Simulation summary

With DFT (r2SCAN), we obtain for NbBiBa$_2$O$_6$ (R$\bar{3}$) a strongest IR peak position of 52 cm^-1, a band strength A of the most intense IR absorption of 6275 km/mol, a total IR intensity of 18463 km/mol and a max. polar LO freq. of 646 cm^-1. With DFT (r2SCAN), we obtain for Be3(PO4)2·2H2O (C2/c) a strongest IR peak position of 3372 cm^-1, a band strength A of the most intense IR absorption of 2119 km/mol, a total IR intensity of 16138 km/mol and a max. polar LO freq. of 3685 cm^-1. With DFT (r2SCAN), we obtain for calcium pyroniobate (Cmc2$_1$) a strongest IR peak position of 224 cm^-1, a band strength A of the most intense IR absorption of 2163 km/mol, a total IR intensity of 15372 km/mol and a max. polar LO freq. of 900 cm^-1. Calculations on AlGaInSb$_3$ (Imm2) with r²SCAN+rVV10 and r²SCAN yield a strongest IR peak position of 304 cm^-1, a band strength A of the most intense IR absorption of 177 km/mol, a total IR intensity of 890 km/mol and a max. polar LO freq. of 329 cm^-1. Calculations on LaSrON (R3m) with DFT (r2SCAN) yield a strongest IR peak position of 167 cm^-1, a band strength A of the most intense IR absorption of 2810 km/mol, a total IR intensity of 4772 km/mol and a max. polar LO freq. of 508 cm^-1. With DFT (r2SCAN), we obtain for ScGeSbO$_6$ (P4$_2$nm) a strongest IR peak position of 442 cm^-1, a band strength A of the most intense IR absorption of 2879 km/mol, a total IR intensity of 8481 km/mol and a max. polar LO freq. of 785 cm^-1. Calculations on Zr$_2$O$_9$As$_2$ (C2/m) with DFT (r2SCAN) yield a strongest IR peak position of 821 cm^-1, a band strength A of the most intense IR absorption of 1667 km/mol, a total IR intensity of 13250 km/mol and a max. polar LO freq. of 1018 cm^-1. With DFT (r2SCAN), we obtain for SrCaTi2N4 (P4mm) a strongest IR peak position of 448 cm^-1, a band strength A of the most intense IR absorption of 9686 km/mol, a total IR intensity of 15032 km/mol and a max. polar LO freq. of 872 cm^-1. Calculations on MoWGaO$_6$ (Pc) with r²SCAN+U and HSE06 yield a strongest IR peak position of 379 cm^-1, a band strength A of the most intense IR absorption of 1533 km/mol, a total IR intensity of 12180 km/mol and a max. polar LO freq. of 821 cm^-1. With r²SCAN+U and HSE06, we obtain for SrNi2(AsO4)2 (R-3) a strongest IR peak position of 752 cm^-1, a band strength A of the most intense IR absorption of 2314 km/mol, a total IR intensity of 6477 km/mol and a max. polar LO freq. of 926 cm^-1. Calculations on TaRhSr$_4$O$_8$ (Cmmm) with DFT (r2SCAN) yield a strongest IR peak position of 661 cm^-1, a band strength A of the most intense IR absorption of 2593 km/mol, a total IR intensity of 12994 km/mol and a max. polar LO freq. of 783 cm^-1. With DFT (r2SCAN), we obtain for CaBa$_2$O$_3$ (P$\bar{3}$m1) a strongest IR peak position of 145 cm^-1, a band strength A of the most intense IR absorption of 2817 km/mol, a total IR intensity of 4493 km/mol and a max. polar LO freq. of 464 cm^-1.